Computed values

InBN2 (R3m), at 5 GPa by GGA-PBEsol → mean electron effective mass 0.19 electron masses
In₄TeSe₂S (R3m, no. 160), -0.75% equibiaxial strain in (0001) by PBE+D3(BJ) → mean electron effective mass 0.07 electron masses
Mg2CdO3 (Immm), -1.5% biaxial strain in the (001) plane by optB88-vdW → mean electron effective mass 0.26 electron masses
beta-silicon tetrabromide, -1.5% uniaxial strain parallel to [001] by r2SCAN+D3(BJ) → mean electron effective mass 0.73 electron masses
calcite calcium carbonate (R3̄c, no. 167), strained +2.25% in shear between [11̄00] and [0001] by GGA-PBEsol (remark: doubtful) → mean electron effective mass 1.73 electron masses
SnWO₅ (Pm, no. 6) by RPBE → mean electron effective mass 0.66 electron masses
SrCa₂Zr₂Nb₂O₁₂ (R3̄m, no. 166) by GGA-PBE → mean electron effective mass 0.55 electron masses
Ca3AsI3 (Pm-3m) by GGA-PBEsol → mean electron effective mass 0.33 electron masses
BaFe₂TiO₆ (R3, no. 146) by GGA-PBE (remark: doubtful) → mean electron effective mass 3.97 electron masses
HgSiO₃ (C2/m, no. 12) by GGA-PBEsol → mean electron effective mass 0.22 electron masses
Na₂Li₂OSe (R3m, no. 160), in the unit cell of Na₂Li₂OTe by r²SCAN → mean electron effective mass 0.35 electron masses
YLuIn₂O₆ (I4̄2m, no. 121) by GGA-PBE → mean electron effective mass 0.30 electron masses
lanthanum yttrium oxide (C2/m, no. 12), -1% equibiaxial strain in (001) by PW91 → mean electron effective mass 1.39 electron masses
cesium lead fluoride (Pm3̄m, no. 221), in the unit cell of CsCaF₃ by WC → mean electron effective mass 0.30 electron masses
PbHg₄S₅ (Imm2, no. 44) by PBE+D3 → mean electron effective mass 0.54 electron masses
β-NaS (P63/mmc), +3% biaxial strain in the (11-20) plane by PBE+D3 → mean electron effective mass 0.44 electron masses